DFT results

transition-state theory on RPBE//r²SCAN+rVV10 gives the reaction O-AlCl(OH)* + H2O → O-Al(OH)2* + HCl (co-reactant's ligand exchange; following O-H* + AlCl3 → O-AlCl2* + HCl and then O-AlCl2* + H2O → O-AlCl(OH)* + HCl; the grafted Al is bonded to one O and one OH of the surface) on α-cristobalite SiO2(101) with 4.9 single silanols per nm² (1.63 nm² cell) (remark: r2SCAN+rVV10 missed its lab check on barriers; a higher saddle may lie on the way) a log10 of the gas-surface reaction rate per available site (s⁻¹) at a reactant partial pressure of 1 Torr and 200 °C of -3.3, a log10 of the gas-surface reaction rate per available site (s⁻¹) at a reactant partial pressure of 1 Torr and 300 °C of -2.5, a log10 of the gas-surface reaction rate per available site (s⁻¹) at a reactant partial pressure of 1 Torr and 400 °C of -1.9, a log10 of the rate constant (s⁻¹) for reaction from the adsorbed state at 100 °C of 0.3, a log10 of the rate constant (s⁻¹) for reaction from the adsorbed state at 200 °C of 2.9 and a log10 of the rate constant (s⁻¹) for reaction from the adsorbed state at 300 °C of 4.6.